Computed values

Compound  Case  Method  Remark  Highest-frequency Γ mode without LO–TO splitting [1/cm]
ordered Ge0.5Sn0.5S2  atomically thin sheet  DFT-PBEsol  without LO-TO splitting  385